compound  space group  method  remark  result
CaLa$_9$Y$_2$ intermetallic  P4/mmm  r2SCAN  -  shear modulus μ 19.4 GPa; E 46.2 GPa; Poisson's ratio ν 0.19; ρ 5.28 g/cm3; incompressibility K 25.2 GPa; universal elastic anisotropy (A$_U$) 0.76
terbium osmium oxide (Tb$_3$OsO$_7$)  Cmcm  HSE06  4f levels left out  theoretical smallest valence-to-conduction band separation at the same k-point 2.56 eV
ScNiRhAu intermetallic  Pmmm  r2SCAN  -  density of states at the Fermi energy including spin-orbit interaction 0.73 per eV per atom
Sr$_3$Au$_2$Sn$_7$ intermetallic  P2/m  r2SCAN  -  theoretical energy gap 0.00 eV
Tl$_3$PmSb$_2$S$_6$  C2/m  r²SCAN+rVV10  4f levels left out  distance to the convex hull 28 meV per atom; ρ 6.34 g/cm3; formation energy with SOC -0.782 eV per atom
sodium rhodium plutonium sulfide (Na$_3$Rh$_2$PuS$_6$)  C2/m  HSE06  -  theoretical energy gap 1.65 eV
Fr$_3$Rb$_2$IO$_6$  C2/m  r²SCAN with spin–orbit coupling  -  E$_g$ (r2SCAN+SOC) 2.03 eV
Ca$_3$MgIn$_3$ intermetallic  C2/m  r2SCAN  -  bulk resistivity times mean free path along the axis where the product is largest 36.0 ×10⁻¹⁶ Ω m²